SrMg2Ta2O8 (R3m), on the lattice of SrMg2V2O8; PBE0; calculated minimum direct band gap 5.830 eV
C16H16N2O4 (P-1); HSE06+D3(BJ); calculated minimum direct band gap 4.725 eV
lithium metaaluminate (R3m, #160); PBEsol; calculated minimum direct band gap 2.000 eV
tetragonal tricadmium diphosphide; r²SCAN; calculated minimum direct band gap 0.428 eV; vs measured: band gap = 0.5 eV
C4H5N3O2 (P1, #1), -1.5% uniaxial strain along [100]; r2SCAN+D3(BJ); calculated minimum direct band gap 2.468 eV
Cd5Se6Te2Zn3 (R3m, #160); CAM-B3LYP; calculated minimum direct band gap 2.950 eV
Pb3STe3Zn (R3m, #160); r2SCANh; calculated minimum direct band gap 1.904 eV; optical transition energy (median) 4.425 eV
S3Se4Zn7 (Imm2, #44); HSE06; calculated minimum direct band gap 2.582 eV
CdHgS3Zn (P3m1, #156); GW (G0W0 from PBEsol); calculated minimum direct band gap 1.034 eV
SrSiVSbO8 (P3); HSE06; calculated minimum direct band gap 4.619 eV
Ca2Ga2O5 (Ima2, #46), +1% biaxial strain in the (001) plane; HSE06; calculated minimum direct band gap 3.775 eV
In2O7Ti2 (C2/m, #12); PBEsol; calculated minimum direct band gap 3.195 eV